Calculated properties

Task: estimate the TM result for AlTiW2 (P42/mmc).
Answer: formation energy -0.12 eV/atom